PBE run on L10 TiGa, -1.2% uniaxial strain along [001] finished: minimum optical phonon frequency ω_min at the Γ point (imaginary modes negative) = 194.4 cm^-1
SevenNet-0 (machine-learned potential) run on ordered Sn0.25Si0.75O2 (#5) finished: minimum optical phonon frequency ω_min at the Γ point (imaginary modes negative) = 67.29 cm^-1
revPBE run on ordered In0.5Al0.5N (#156) finished: minimum optical phonon frequency ω_min at the Γ point (imaginary modes negative) = 143.7 cm^-1
PBE run on rutile tin(IV) oxide finished: minimum optical phonon frequency ω_min at the Γ point (imaginary modes negative) = 108.2 cm^-1